r2SCAN, on the structure from HSE06, of the electrons alone, at long wavelengths predicts that NaAuI₂ [R3̄m, #166] has a refractive index n (r2SCAN) of 1.783 and a r2SCAN birefringence of 0.452.
r2SCAN, on the structure from HSE06, of the electrons alone, at long wavelengths gives CdAsP [I2₁2₁2₁, #24] a refractive index n (r2SCAN) of 3.310 and a r2SCAN birefringence of 0.419.
r2SCAN, on the structure from r2SCAN+rVV10, of the electrons alone, at long wavelengths predicts that SrZrN₂ [R3̄m, #166] has a refractive index n (r2SCAN) of 3.018 and a r2SCAN birefringence of 0.205.
r2SCAN, on the structure from r2SCAN, of the electrons alone, at long wavelengths predicts that CaB₂O₂S₂ [R3̄, #148] has a refractive index n (r2SCAN) of 1.824 and a r2SCAN birefringence of 0.165.
r2SCAN, on the structure from r2SCAN, of the electrons alone, at long wavelengths gives CaTa2O6 [P-31m] a refractive index n (r2SCAN) of 1.992 and a r2SCAN birefringence of 0.331.
r2SCAN, on the structure from r2SCAN+rVV10, of the electrons alone, at long wavelengths gives SbAsO3 [Pca21] a refractive index n (r2SCAN) of 2.068 and a r2SCAN birefringence of 0.193.
r2SCAN, on the structure from r2SCAN, of the electrons alone predicts that dipotassium diselenide (KSe) [P6̄2m, #189] has a refractive index n (r2SCAN) of 1.828 and a r2SCAN birefringence of 0.347.
r2SCAN, on the structure from HSE06, of the electrons alone, at long wavelengths gives GaSiP [Imm2] a refractive index n (r2SCAN) of 3.276 and a r2SCAN birefringence of 0.122.